Simulation summary

With PET-OMat-S (machine-learned potential), we obtain for a neutral missing Ir atom in half-Heusler MnIrSb (24-atom cell, chemical potentials of the pure elements) a defect formation enthalpy ΔH$_f$ of 1.28 eV.
With PET-OMat-S+D3(BJ) (machine-learned potential), we obtain for a neutral missing I atom (next to 1 Ag and 2 In) in InAgI$_4$ (space group P2/m) (24-atom cell, chemical potentials of the pure elements) a defect formation enthalpy ΔH$_f$ of 1.92 eV.